Simulation summary

gas-phase ion-pair formation e⁻ + MoO2H(iPr-amd) → MoO2(iPr-amd)⁺ + H⁻ + e⁻, iPr-amd: N,N'-diisopropylacetamidinato
functional: B2GP-PLYP-D3(BJ)//ωB97X-D3(BJ)
remark: not checked against measurements
reaction threshold energy from thermochemistry at 0 K: 8.81 eV

monoclinic zirconia in No. 14, hafnium at the zirconium position paired with lanthanum at the zirconium position, charge 0, spin 1/2, about C1 symmetry, nucleus: Hf with 7 O at 2.02 to 2.50 Å, part of the defect, 2.04 Å from the atom with the most spin
functional: DD-PBE0 on HSE06 geometries
remark: a lower, rearranged state exists; the isotropic part lacks core polarization
Hf-177 isotropic HFCC: -20.5 MHz
¹⁷⁷Hf dipolar HFC A<sub>dip</sub> (A∥ = A<sub>iso</sub> + 2A_dip): -0.85 MHz

CuAl<sub>2</sub> (θ phase) (211) twin boundary with Ni on Al sites, area per solute atom of 0.74 nm²
functional: r²SCAN
remark: not checked against measurements
minimum segregation energy over all sites, relative to a substitutional site in bulk CuAl<sub>2</sub> (negative if bound): -0.76 eV

the gas-phase silylation ScBr3 + SiHCl3 → Sc(SiCl3)Br2 + HBr
functional: ωB97X-D3(BJ)
length of the reacting Sc–Br bond in the first reactant: 2.41 Å
first-reactant Mayer bond order for the Sc–Br bond that undergoes reaction: 1.12
Hirshfeld stockholder charge of the first reactant's scandium atom: 0.59 e
reacting H-Si bond distance in reactant 2: 1.47 Å
Mayer bond order in reactant 2 of the H–Si bond involved in the reaction: 0.94

Ga<sub>2</sub>O<sub>3</sub> (amorphous), one N2 molecule, guest stationary in the most stable position of one cell, its centre 2.56 Å from the nearest atom of the empty glass, nearest guest–host pair N–O at 2.57 Å
functional: r2SCAN+rVV10
remark: a learned potential made the glass
Bader charge q<sub>mol</sub> of the molecule: -0.06 e
molecular bond length: 1.113 Å
maximum atomic displacement of the glass: 0.22 Å
host strain energy: 0.09 eV

tungsten in No. 223, B–vacancy complex, most stable inequivalent W site, B coordinated by 8 W, vacancy formation included, B from B<sub>2</sub>H<sub>6</sub> releasing H<sub>2</sub>
functional: r²SCAN
remark: not checked against measurements
energy of solution ΔE<sub>sol</sub> (ZPE not included): 2.63 eV
heat of solution with zero-point correction: 2.25 eV

amorphous GaZnO_x (Ga/Zn = 5/1), O atom (neighbours Ga at 1.81 Å (which has 5 O), Ga at 1.83 Å (5 O), Zn at 1.99 Å (4 O); 3.27 Å from the defect) at an O vacancy holding one H (charge -1; as H on metal; the missing O was bonded to 2 Ga and 2 Zn; nearest metals Zn at 1.6 Å, Ga at 1.8 Å, Ga at 2.1 Å, Zn at 2.2 Å and Ga at 3.2 Å)
functional: HSE06 on r2SCAN geometries
remark: such values missed their lab check; a learned potential made the glass; metals trap two of the electrons
C_Q(¹⁷O): 4.84 MHz
quadrupolar asymmetry parameter η<sub>Q</sub>: 0.53

TiB2 in P6/mmm, dissolved Os, rich limits set by the pure elements or spontaneous vacancies, ignoring other compounds
functional: PBEsol on r2SCAN geometries
remark: not checked against measurements; may not be converged with the cell's size; this route is in doubt
equilibrium E<sub>a</sub> for interstitial diffusion from the ground-state site, Ti-rich: 8.39 eV
equilibrium E<sub>a</sub> for interstitial diffusion from the ground-state site, B-rich: 11.78 eV

amorphous 3:1:2 indium-gallium-zinc oxide, Zn atom (bonded to 4 O; 3.96 Å from the defect) at an O vacancy with one H 4.0 Å away (charge -1; as H on metal; the missing O was bonded to 2 In and 2 Zn; the metals nearest to the vacant site are In at 1.3 Å, In at 1.7 Å, In at 2.8 Å, Zn at 3.8 Å and Ga at 3.8 Å)
functional: r²SCAN
remark: not checked against measurements; a learned potential made the glass; metals trap two of the electrons, and in HSE06 such forms are almost never as stable as charge +1; without the cell's charged background, about 0.2 eV higher per unit of positive charge; with the core hole its sign may differ
Zn 1s binding energy shift without final-state effects, relative to the Zn average in the defect-free film: 0.15 eV
defect-induced initial-state shift in the Zn 1s binding energy of the same atom: -0.53 eV

rhombohedral bismuth telluride in No. 166, tin at the bismuth position
functional: r2SCAN+rVV10 with HSE06 band edges
remark: spin-orbit coupling matters here, and is left out; this method missed its lab check
transition level ε(0/-) measured from the VBM: 0.08 eV
transition level ε(0/-) measured down from the CBM: 0.77 eV

cubic yttrium oxide, germanium at the yttrium position paired with hafnium at the yttrium position, charge -2, on the Y site with 6 O at 2.28 Å and the Y site with 6 O at 2.25 to 2.33 Å, atom: Ge with 2 O at 2.00 to 2.04 Å, part of the defect
functional: r²SCAN
QTAIM atomic charge of Ge in the ground state: 0.18 e

lone H<sub>2</sub>O molecule on free-standing monolayer 1H-MoS<sub>2</sub> with a hole of one ring made by removing three Mo and three S columns
functional: HSE06-D3(BJ) on r2SCAN+rVV10 geometries
remark: r2SCAN+rVV10 missed its lab check on the few such cases measured; the empty sheet may be in a higher spin state; the gas bonds to the opening on its way, and may stay there; the molecule can also react with the sheet; partly strain, at r2SCAN+rVV10's lattice constant; only a gas that has settled in a well meets a barrier
permeation TS energy (gas-phase reference): -1.82 eV

indium gallium zinc oxide in No. 160, iridium at the indium position, ordered structure, neutral defects, concentration 1 × 10²⁰ cm⁻³, directionally averaged
functional: r2SCAN + T-matrix and Boltzmann transport
remark: this method missed its lab check; the real, disordered material conducts heat much less well
κ<sub>L</sub> (300 K, defect mass perturbation only): 21.8 W/mK
κ<sub>L</sub> (300 K, defect IFC perturbation only): 22.9 W/mK

rock salt magnesium oxide, manganese at the magnesium position, total spin moment of 4 μB in the +1 charge state and 5 μB in the 0 charge state
functional: HISS
remark: such values missed their lab check
vertical emission energy for radiative electron capture at charge state +1: 2.81 eV
vertical photoionization energy for electron emission from charge state 0: 6.53 eV
vertical luminescence energy for valence-band hole capture, initial defect charge 0: 1.28 eV
vertical photoionisation energy for hole release from charge state +1: 5.00 eV

pre-reactive complex of the abstraction IrH(PF<sub>3</sub>)<sub>4</sub> + NH<sub>2</sub> → Ir(PF<sub>3</sub>)<sub>4</sub> + NH<sub>3</sub> in the gas phase, doublet state
functional: ωB97X-D3(BJ)
Ir–H distance (bond broken in the reaction): 1.62 Å
Ir–H Mayer BO (bond cleaved in the reaction): 0.72
N–H distance (bond formed in the reaction): 3.29 Å
Mayer bond index of the N-H bond that the reaction creates: 0.00

HfO2 in Pca21, C on O's site next to N on O's site, charge 0, spin 1/2, on the O site with 4 Hf at a mean 2.18 Å and the O site with 4 Hf at a mean 2.18 Å, about C1 symmetry, nucleus: N with 1 C at 1.45 Å and 4 Hf at 2.13 to 2.53 Å, part of the defect, 1.45 Å from the atom with the most spin
functional: HSE06
remark: the electron may be partly the host's own
nitrogen-14 hyperfine interaction tensor eigenvalue closest to zero: -4.70 MHz
intermediate-magnitude principal value of the ¹⁴N hyperfine tensor: -4.83 MHz
¹⁴N hyperfine A-tensor eigenvalue with the largest absolute value: 18.2 MHz
core polarisation term of the ¹⁴N isotropic HFCC: -7.14 MHz

the aqueous cleavage of the Ti-N bond of Ti(OOH)(OH)2-NHTi(OH)3 (a cluster model of titanium nitride in peroxide) by HO2⁻ (keeping its O-O bond), 3 further explicit waters, etchant at 1 mol/L, a path on which the metal first binds the new group
functional: ωB97M-V/SMD//B3LYP-D4
remark: this method missed its lab check; the metal has fewer neighbors than in many solids, so may react far more easily than its film; the metal may hold too few waters; ωB97M-V's barriers on metals are below measured ones; forms with a further bridge, which can be much lower, were left out
ΔG‡ component at 25 °C from the electronic energy in vacuum: 84.3 kJ/mol
zero-point vibrational energy (ZPVE) contribution to the Gibbs energy of activation at 25 °C: -9.5 kJ/mol
finite-temperature enthalpy correction to the Gibbs free energy barrier (without ZPVE) at 25 °C: 2.2 kJ/mol
entropy term (-TΔS) of the free energy barrier at 25 °C: -4.2 kJ/mol

Ni(CH2CHCH2)Cp adsorbed on Al-terminated NiAl(100)
functional: detailed balance with unit sticking on RPBE//rev-vdW-DF2
remark: the same calculation in rev-vdW-DF2 missed its lab check on binding energies
base-10 logarithm of the desorption rate constant in s⁻¹ at 200 °C: -2.5
base-10 logarithm of the desorption rate constant in s⁻¹ at 300 °C: 1.2
base-10 logarithm of the desorption rate constant in s⁻¹ at 400 °C: 3.7

HCOOH* dissociation to CHOH* and O* on the Ru(0001) surface at a Cp precoverage of 1.3 nm⁻², cell cross-section 1.59 nm^2
functional: harmonic transition-state theory on RPBE//rev-vdW-DF2
remark: an adsorbed state may be short-lived
log10 of the reverse rate constant in s⁻¹ at 300 °C, per site at unit coverages: 3.4

Te-site-doped ZnTe (F-43m) with 5.6×10²⁰ Cl atoms per cm³ (3.12% of that sublattice), periodic impurity array (q = 0), undoped r2SCAN+rVV10 latt. params., w/o SOC
functional: r²SCAN
remark: not checked against measurements
calculated energy gap of the pure host crystal: 1.862 eV

reaction Rh(EtCp)(cod)* + O* → Rh(EtCp)* + cyclo[CH(O)CH2CH2CHCHCH2CH2CH]* on Rh(211), cod: 1,5-cyclooctadiene
functional: RPBE//rev-vdW-DF2
remark: an adsorbate's ring lies on the surface, and has nearly left its metal; the barrier may be far too high, as the path may not begin at the reactant's lowest pose; only an estimate, as no saddle converged
activation energy relative to the separately adsorbed reactants: 2.42 eV

clean Si(100)-p(2×2) surface with asymmetric dimers, C atom (in C4H12NSi; bonded to 2 H, N and C; one of 2 alike) of reacted SiH2(NEt2)2 (split into C4H12NSi (on Si) and C4H10N (on Si)), surface coverage 0.42 nm⁻²
functional: HSE06 ΔSCF on r2SCAN+rVV10 geometries
remark: its lab check passed, but had no case like this; other products may be lower
C 1s BE (vs. E<sub>vac</sub> of the adsorbate-free surface, one-point calibration to experiment): 291.18 eV

rhenium in No. 194, diffusion of interstitial fluorine, highest saddle point along the three-dimensional migration path, F with 4 Re in its first coordination shell
functional: r²SCAN
lower F vibrational frequency ħω normal to the jump path in a rigid host lattice: 58 meV
higher vibrational energy ħω of F perpendicular to the migration path (host atoms fixed): 71 meV

amorphous InGaO_x (In/Ga = 2/1), O atom (of a hydroxyl; neighbours Ga at 2.18 Å (which has 6 O), In at 2.22 Å (5 O), In at 2.45 Å (6 O); H at 0.967 Å; 0.97 Å from the defect) at an O vacancy holding two H (charge +2; as one H on metal and a hydroxyl; the missing O was bonded to 2 In and 1 Ga; nearest metals Ga at 1.9 Å, In at 2.2 Å, In at 2.2 Å, In at 3.4 Å and In at 3.7 Å)
functional: LAK on r2SCAN geometries
remark: such values missed their lab check; a learned potential made the glass
C_Q(¹⁷O): -6.89 MHz
quadrupolar asymmetry parameter η<sub>Q</sub>: 0.43